Calculated properties

r2SCAN on r2SCAN+rVV10 geometries predicts that an O atom (bonded to H and C, and to Al of the surface) of intact adsorbed MeOH on clean (111) surface of aluminum (coverage = 0.91/nm2) has a net Bader charge of the oxygen atom in the ground state of -1.34 e, a net Bader charge of the core-ionized oxygen atom, core-hole charge included of -1.02 e and a core-hole-induced increase in the adsorbate's Bader electron count (overestimates CT) of 0.57.
ωB97X-D3(BJ) predicts that gaseous BH3(py) (name: trihydrido(pyridine)boron) has a ZPE correction of 3.338 eV.
ωB97M-V/SMD//B3LYP-D4 gives the aqueous cleavage of the Ta-O bond of TaO(OH)2-OTaO(OH)2 (a cluster model of Ta2O5) by H2O2 (keeping its O-O bond) (3 further explicit waters, etchant at 1 mol/L, a path on which the metal first binds the new group) (remark: this method missed its lab check; includes the metal's uptake of water; the metal may hold too few waters; forms with a further bridge, which can be much lower, were left out) an electronic energy of the pre-reaction complex with respect to the separated reactants of -130.3 kJ/mol, a TS1 electronic energy relative to the free reactants (Ta-O bond forms) of -109.7 kJ/mol, a relative electronic energy of IM1 with the bond uncleaved and a new non-water group on the metal center (separated reactants as zero) of -128.9 kJ/mol, a TS2 electronic energy (H transfer, vs. free reactants) of -123.2 kJ/mol, an electronic energy, with respect to the isolated reactants, of the second intermediate with the bond unbroken and a new group other than H2O bound to the metal centre of -139.5 kJ/mol and an electronic energy of the third transition state relative to the separated reactants (Ta-O forms and H transfer) of -117.9 kJ/mol.
DFT (r2SCAN) gives an O atom (bonded to 2 Ga and 2 Zn; 3.50 Å from the defect) at an O vacancy (charge +2; the missing O was bonded to 3 Ga; nearest metals Ga at 2.4 Å, Ga at 2.5 Å, Ga at 2.6 Å, Ga at 2.8 Å and Zn at 3.0 Å) in amorphous ternary oxide containing gallium and zinc in a mole ratio of 2 to 1 (remark: such values missed their lab check; a learned potential made the glass; includes a lasting rearrangement of the glass) a ¹⁷O quadrupole coupling constant (C_Q) of -3.15 MHz and an asymmetry parameter η of the electric field gradient tensor of 0.28.
harmonic transition-state theory on optB88-vdW//rev-vdW-DF2 gives the surface reaction SiHI2* → SiHI* + I* on the Si-terminated PtSi(011) surface (axes b < a < c) (remark: the same calculation in rev-vdW-DF2 missed its lab check on barriers; the saddle has no imaginary mode on a rigid slab) a log10 of the forward rate constant in s⁻¹ at 200 °C of 10.4, a log10 of the forward rate constant in s⁻¹ at 300 °C of 10.8, a log10 of the forward rate constant in s⁻¹ at 400 °C of 11.0 and a base-10 logarithm of the per-site reverse rate constant in s⁻¹ at 300 °C and unit coverages of 7.3.
r2SCAN + Landauer transport gives the Σ65 (970)[001] symmetric tilt grain boundary in bcc Mo (remark: this method missed its lab check) a RA product of 0.559 fΩ m², a mean electron reflectivity of 39.7 % and a ballistic Landauer conductance per unit area of 0.7096 ×10¹⁵ S/m².
r2SCAN-D4//ωB97X-D3(BJ) gives the gas-phase dissociative ionization e⁻ + RhCp(CO)(NMe3) → RhCp(NMe3)⁺ + CO + 2 e⁻ (remark: not checked against measurements) a thermochemical threshold at 0 K of 7.99 eV.
r2SCAN+rVV10 predicts that a shorted capacitor of polar (Pca21) Hf0.5Zr0.5O2 (001) between Mo(110) electrodes (8 cation planes thick, ordered alloy, bcc Mo strained to fit the film, abrupt single-domain model, polarization counted from cubic fluorite, with La in place of all the outermost cations and 1/2 O removed for each outermost cation at its top interface, polarized away from the top interface, at the interface that the polarization points toward) (remark: not checked against measurements; the film reconstructed here) has an interface distance d from the film's terminal cations to the electrode's first atomic layer of 2.57 angstrom, a buckling of the interfacial electrode plane of 0.40 angstrom, a σ_Bader (electrode half next to the interface) of 0.63 e/nm², a ⟨q_Bader⟩ of the film's outermost O atoms of -1.26 e and a greatest out-of-plane protrusion of the film's O atoms past its interfacial cation layer of 1.25 angstrom.